{"formula": "amorphous oxide with a metal composition of In:Ga:Zn = 2:1:2", "case": "O atom (bonded to 3 In and 1 Ga; 2.98 Å from the defect) at interstitial H (charge -1; as H on metal; nearest metals Zn at 1.6 Å, Ga at 1.8 Å, In at 2.8 Å, In at 3.1 Å and In at 3.3 Å)", "xc": "LAK on r2SCAN geometries", "remark": "such values missed their lab check; a learned potential made the glass; usually not the lowest form at this charge", "electric quadrupole coupling constant C_Q of the O-17 nucleus [MHz]": 4.03}
{"formula": "amorphous In-Ga-Zn oxide (In:Ga:Zn = 2:1:3)", "case": "O atom (bonded to 2 In, 1 Ga and 1 Zn; 3.74 Å from the defect) at interstitial H (charge -1; as H on metal; nearest metals In at 1.9 Å, In at 2.0 Å, In at 3.0 Å, Zn at 3.5 Å and Zn at 3.6 Å)", "xc": "LAK on r2SCAN geometries", "remark": "such values missed their lab check; a learned potential made the glass; usually not the lowest form at this charge; includes a lasting rearrangement of the glass", "electric quadrupole coupling constant C_Q of the O-17 nucleus [MHz]": -1.67}
{"formula": "amorphous oxide of Ga and Zn in the atomic ratio 1:2", "case": "O atom (bonded to 2 Ga and 2 Zn; to 1 Ga and 2 Zn without the defect; 2.94 Å from the defect) at interstitial H (charge -1; as a hydroxyl; nearest metals Ga at 2.4 Å, Ga at 2.5 Å, Zn at 2.8 Å, Ga at 2.8 Å and Zn at 3.3 Å)", "xc": "LAK on r2SCAN geometries", "remark": "such values missed their lab check; a learned potential made the glass; it may ionize in a larger cell; metals trap two of the electrons, and in HSE06 such forms are almost never as stable as charge +1; includes a lasting rearrangement of the glass; the sign means little, as η is near 1", "electric quadrupole coupling constant C_Q of the O-17 nucleus [MHz]": -3.29}
{"formula": "amorphous oxide of In and Ga in the atomic ratio 1:5", "case": "O atom (bonded to 3 Ga; 3.91 Å from the defect) at an O vacancy holding one H (charge +1; as H on metal; the missing O was bonded to 3 Ga; nearest metals Ga at 1.9 Å, Ga at 2.2 Å, Ga at 2.5 Å, Ga at 3.4 Å and Ga at 3.4 Å)", "xc": "r2SCAN", "remark": "such values missed their lab check; a learned potential made the glass; includes a lasting rearrangement of the glass", "electric quadrupole coupling constant C_Q of the O-17 nucleus [MHz]": 6.10, "η (EFG)": 0.06}
{"formula": "amorphous InGaZnO4 cooled from the melt at 3 K/ps", "case": "O atom (bonded to 2 Ga and 2 Zn; 3.06 Å from the defect) at an O vacancy with one H 2.2 Å away (charge -1; as H on metal; the missing O was bonded to 2 Ga and 1 Zn; the metals nearest to the vacant site are Ga at 1.6 Å, Ga at 1.6 Å, Zn at 2.1 Å, Ga at 3.2 Å and Zn at 3.4 Å)", "xc": "r2SCAN", "remark": "such values missed their lab check; a learned potential made the glass; metals trap two of the electrons, and in HSE06 such forms are almost never as stable as charge +1", "electric quadrupole coupling constant C_Q of the O-17 nucleus [MHz]": 2.95, "η (EFG)": 0.45}
{"formula": "amorphous oxide of In and Ga in the atomic ratio 2:1", "case": "O atom (bonded to 2 In and 1 Ga at 1.86 to 2.23 Å), pristine, quenched model 6", "xc": "r2SCAN with semicore states", "remark": "such values missed their lab check; a learned potential made the glass", "electric quadrupole coupling constant C_Q of the O-17 nucleus [MHz]": 5.54}
{"formula": "amorphous oxide of In and Ga in the atomic ratio 1:2", "case": "O atom (bonded to 2 In and 1 Ga at 1.83 to 2.20 Å), pristine, quenched model 3", "xc": "r2SCAN with semicore states", "remark": "such values missed their lab check; a learned potential made the glass", "electric quadrupole coupling constant C_Q of the O-17 nucleus [MHz]": 5.22}
{"formula": "amorphous oxide with a metal composition of In:Ga:Zn = 2:3:1", "case": "O atom (bonded to 1 In, 1 Ga and 1 Zn; 3.05 Å from the defect) at an O vacancy holding one H (charge -1; as H on metal; the missing O was bonded to 1 In, 2 Ga and 1 Zn; nearest metals In at 1.6 Å, Ga at 2.0 Å, Ga at 2.1 Å, Zn at 2.7 Å and Ga at 3.5 Å)", "xc": "HSE06 on r2SCAN geometries", "remark": "such values missed their lab check; a learned potential made the glass; it may ionize in a larger cell; metals trap two of the electrons, and in HSE06 such forms are almost never as stable as charge +1", "electric quadrupole coupling constant C_Q of the O-17 nucleus [MHz]": 4.77}
{"formula": "amorphous oxide of Ga and Zn in the atomic ratio 2:1", "case": "O atom (bonded to 3 Ga at 1.83 to 1.98 Å), pristine, quenched model 8", "xc": "LAK on r2SCAN geometries", "remark": "such values missed their lab check; a learned potential made the glass", "electric quadrupole coupling constant C_Q of the O-17 nucleus [MHz]": 4.08}
{"formula": "amorphous oxide of In and Zn in the atomic ratio 1:5", "case": "O atom (bonded to 2 In and 2 Zn; 3.12 Å from the defect) at an O vacancy holding one H (charge -1; as H on metal; the missing O was bonded to 1 In and 3 Zn; nearest metals Zn at 1.8 Å, Zn at 2.0 Å, Zn at 2.2 Å, In at 2.7 Å and Zn at 3.0 Å)", "xc": "r2SCAN", "remark": "such values missed their lab check; a learned potential made the glass; it may ionize in a larger cell; metals trap two of the electrons, and in HSE06 such forms are almost never as stable as charge +1; includes a lasting rearrangement of the glass", "electric quadrupole coupling constant C_Q of the O-17 nucleus [MHz]": 2.39, "η (EFG)": 0.49}
{"formula": "amorphous Ga-Zn oxide (Ga:Zn = 5:1)", "case": "O atom (bonded to 2 Ga and 1 Zn at 1.85 to 1.89 Å), defect-free, quenched sample 8", "xc": "LAK on r2SCAN geometries", "remark": "such values missed their lab check; a learned potential made the glass", "electric quadrupole coupling constant C_Q of the O-17 nucleus [MHz]": 5.82}
{"formula": "amorphous oxide with a metal composition of In:Ga:Zn = 1:4:1", "case": "O atom (bonded to 2 Ga and 1 Zn; 2.72 Å from the defect) at an O vacancy holding two H (charge +2; as one H on metal and a hydroxyl; the missing O was bonded to 3 Ga; nearest metals Ga at 1.5 Å, Zn at 2.9 Å, Ga at 3.0 Å, Ga at 3.0 Å and Ga at 3.0 Å)", "xc": "r2SCAN", "remark": "such values missed their lab check; a learned potential made the glass; includes a lasting rearrangement of the glass", "electric quadrupole coupling constant C_Q of the O-17 nucleus [MHz]": 4.71, "η (EFG)": 0.62}
{"formula": "amorphous oxide with a metal composition of In:Ga:Zn = 3:2:1", "case": "O atom (bonded to 2 Ga and 1 Zn; 2.82 Å from the defect) at an O vacancy holding one H (charge +1; as H on metal; the missing O was bonded to 2 In, 1 Ga and 1 Zn; nearest metals Ga at 1.8 Å, Zn at 2.1 Å, In at 2.2 Å, In at 2.5 Å and In at 3.4 Å)", "xc": "r2SCAN", "remark": "such values missed their lab check; a learned potential made the glass", "electric quadrupole coupling constant C_Q of the O-17 nucleus [MHz]": 5.97, "η (EFG)": 0.24}
{"formula": "amorphous oxide with a metal composition of In:Ga:Zn = 5:1:3", "case": "O atom (of a hydroxyl; neighbours In at 2.25 Å (which has 3 O), In at 2.27 Å (6 O), In at 2.34 Å (6 O); H at 0.986 Å; 0.99 Å from the defect) at interstitial H (charge -1; as a hydroxyl; nearest metals In at 2.3 Å, Zn at 2.5 Å, In at 2.5 Å, In at 2.7 Å and Zn at 3.0 Å)", "xc": "LAK on r2SCAN geometries", "remark": "such values missed their lab check; a learned potential made the glass; metals trap two of the electrons, and in HSE06 such forms are almost never as stable as charge +1; includes a lasting rearrangement of the glass", "electric quadrupole coupling constant C_Q of the O-17 nucleus [MHz]": -4.47, "η (EFG)": 0.10}